Simulation summary

LDA + Kubo-Greenwood on PBEsol geometries run on cubic Cu [Fm-3m], randomly distributed Ti_Cu substitutional defects, mean over directions with stationary atoms, 12.0 defects for every 100 sites of the host lattice finished: residual resistivity ρ0 = 115 μΩ-cm, ρ_res/c (c = defect concentration) = 9.6 μΩ cm per % of sites
LDA + Kubo-Greenwood on PBEsol geometries run on orthorhombic TiSi2 [Fddd], randomly distributed Rh_Ti substitutional defects, 2.9 defects per 100 lattice sites, i.e. 9% of the Ti sublattice, static lattice, directionally averaged finished: residual resistivity ρ0 = 116 μΩ-cm, ρ_res/c (c = defect concentration) = 41 μΩ cm per % of sites
PBEsol + Kubo-Greenwood run on tetragonal CuAl2 [I4/mcm], randomly distributed Zr_Al substitutional defects, 6.2 defects per 100 lattice sites, i.e. 9% of the Al sublattice, static lattice, directionally averaged (remark: many defects may have changed form on relaxing; not fully relaxed) finished: residual resistivity ρ0 = 69.7 μΩ-cm, ρ_res/c (c = defect concentration) = 11 μΩ cm per % of sites
PBEsol + Kubo-Greenwood run on cubic Ta [Im-3m], randomly distributed Ag_Ta substitutional defects, mean over directions with stationary atoms, 12.0 defects for every 100 sites of the host lattice finished: residual resistivity ρ0 = 57.9 μΩ-cm, ρ_res/c (c = defect concentration) = 4.8 μΩ cm per % of sites
r2SCAN + Kubo-Greenwood on PBEsol geometries run on Mo [Im-3m], randomly placed Pd atoms on Mo sites, 3.0 per 100 lattice sites, atoms at rest, averaged over directions finished: residual resistivity ρ0 = 20.6 μΩ-cm, ρ_res/c (c = defect concentration) = 6.9 μΩ cm per % of sites
r2SCAN + Kubo-Greenwood on PBEsol geometries run on monoclinic CuAl [C2/m], randomly distributed Cl_Cu substitutional defects, 6.0 defects per 100 lattice sites, i.e. 12% of the Cu sublattice, static lattice, directionally averaged (remark: the lattice partly rebuilt itself on relaxing) finished: residual resistivity ρ0 = 106 μΩ-cm, ρ_res/c (c = defect concentration) = 18 μΩ cm per % of sites
PBEsol + Kubo-Greenwood run on cubic CoSi2 [Fm-3m], randomly distributed Ag_Co substitutional defects, 5.8 defects per 100 lattice sites, i.e. 17% of the Co sublattice, static lattice, directionally averaged finished: residual resistivity ρ0 = 14.1 μΩ-cm, ρ_res/c (c = defect concentration) = 2.4 μΩ cm per % of sites
LDA + Kubo-Greenwood on PBEsol geometries run on non-crystalline Ru54Si36O10, melt-quench model, fixed atomic positions (remark: the same calculation in r2SCAN missed its lab check on glasses; its elements have begun to separate, so it may depend on the cell's size; a learned potential made the glass) finished: residual resistivity = 238 μΩ-cm
LDA + Kubo-Greenwood on PBEsol geometries run on amorphous Ti72Si18O10, melt-quenched, atoms at rest (remark: the same calculation in r2SCAN missed its lab check on glasses; a learned potential made the glass) finished: residual resistivity = 186 μΩ-cm
LDA + Kubo-Greenwood on PBEsol geometries run on Al [Fm-3m], randomly placed S atoms on Al sites, 5.8 per 100 lattice sites, atoms at rest, averaged over directions (remark: many defects may have changed form on relaxing) finished: residual resistivity ρ0 = 21.7 μΩ-cm, ρ_res/c (c = defect concentration) = 3.8 μΩ cm per % of sites
PBEsol + Kubo-Greenwood run on orthorhombic RhSi [Pnma], randomly distributed Rh_Si substitutional defects, 12.0 defects per 100 lattice sites, i.e. 24% of the Si sublattice, static lattice, directionally averaged (remark: may be somewhat high, as the method gives the perfect crystal a resistivity too; the host has few or slow carriers, so it may be off severalfold; the lattice partly rebuilt itself on relaxing; a cell changed shape, which a film might not allow; not fully relaxed) finished: residual resistivity ρ0 = 178 μΩ-cm, ρ_res/c (c = defect concentration) = 15 μΩ cm per % of sites
r2SCAN + Kubo-Greenwood on PBEsol geometries run on cubic Al3Sc [Pm-3m], randomly distributed W_Al substitutional defects, 5.8 defects per 100 lattice sites, i.e. 8% of the Al sublattice, static lattice, directionally averaged finished: residual resistivity ρ0 = 122 μΩ-cm, ρ_res/c (c = defect concentration) = 21 μΩ cm per % of sites